Calculated properties

GGA-PBEsol predicts that tetragonal Pu4CeCo3 intermetallic (space group I4/mcm) (remark: doubtful) has a formation energy from the elements of -0.13 eV atom⁻¹.
HISS gives MgCd2O3 (space group P3m1) a theoretical lowest direct bandgap of 1.815 eV.
r²SCAN gives Ir2Co7Ni (space group P3m1) (at 5 GPa) a total magnetic moment per atom of 1.43 Bohr magnetons per atom.
GGA-PBEsol gives monoclinic lead cadmium tin sulfide PbCdSn4S6 (space group P2/m) (at p = 2 GPa) an atomic volume of 22.7 Å^3/atom.
GGA-PBEsol gives triclinic W2PbBa3O6F8 (space group P1) (constrained to the Ba3CaW2O6F8 lattice) (remark: doubtful) an electron effective mass of 2.47 m0.
SOGGA11 gives orthorhombic HMnOI (space group Cmc21) (remark: doubtful: it includes the strain energy of another functional's geometry) a formation energy from the elements of -0.61 eV atom⁻¹.
GGA-PBEsol gives orthorhombic titanium nickel germanide Ti3Ni4Ge4 (space group Immm) a formation energy from the elements of -0.64 eV atom⁻¹.
r²SCAN predicts that Au5In2Bi2 (space group P-3m1) (on the lattice of Au5In2Sb2) has a theoretical energy band gap of 0.00 eV.
PBEsol+D3(BJ) gives monoclinic Bi2Se3O10 (space group C2/c) (remark: doubtful: it includes the strain energy of another functional's geometry) a formation energy from the elements of -0.85 eV atom⁻¹.
PET-OMat-S+D3(BJ) (machine-learned potential) gives Hf2N2O (space group C2/m) (-1% biaxial strain in the (001) plane) an E_strained − E_unstrained of 3.194 meV per atom and an avg. in-plane stress (+ = tension) of -4.365 GPa.
BLYP predicts that tetragonal ytterbium iron germanide YbFe2Ge2 (space group I4/mmm) ((001)-layered antiferromagnetic order) (remark: 4f moments left out) has a largest atomic spin magnetic moment of 1.693 μB.
optB86b-vdW gives Mg4Pd3Cd (space group R-3m) (remark: doubtful: it includes the strain energy of another functional's geometry) a formation energy from the elements of -0.56 eV atom⁻¹.
PET-OMat-S (machine-learned potential) predicts that MnPt2Sb (space group Fm-3m) (remark: without LO-TO splitting) has a maximum zone-center phonon frequency (no LO-TO splitting) of 154 1/cm.
MACE-MPA-0+D3(BJ) (machine-learned potential) gives trigonal strontium zinc oxide SrZn7O8 (space group P3m1) a bulk modulus B0 of 119 GPa.
PET-OMAD-S (machine-learned potential) gives PdAl (space group P213) a bulk modulus B0 of 151 GPa.
HISS+SOC gives triclinic AlSbSSe3 (space group P1) (remark: doubtful) a mh* (harmonic average over directions) of 0.612 m0.